Compound & Space group & Case & Theory & Remark & E$_{ads}$ per H atom (vs. ½ H$_{2}$, negative = exothermic, ZPE excluded) [eV] \\
\hline
copper dialuminide (CuAl$_{2}$) & #140 & free-standing (100) slab, 1.1 nm thick,, 11-atomic-layer slab with two Al-terminated surfaces, each cleaved 1.09 Å above the underlying Al layer, top side carrying an ordered H adlayer of 3.5 × 10¹⁴ atoms/cm² & r²SCAN & not checked against measurements; partly reconstructed from the ideal cut & -0.25 \\
platinum (Pt) & #225 & free-standing (111) slab, 0.68 nm thick,, slab of 3 atomic layers, ordered H adlayer (7.5 atoms/nm²) on the top surface & r2SCAN on rescaled PBEsol geometries & not checked against measurements & -0.55 \\